First-principles data

At the r2SCAN level, a vacancy of Ca next to a vacancy of F in CaF2 in Fm-3m (remark: the host may rearrange around v_Ca–v_F(+1); the host may rearrange around v_Ca(0)) shows an association energy (V_Ca^{0} + V_F^{1+} → (V_Ca-V_F)^{1+}, positive means attraction) of 0.68 eV.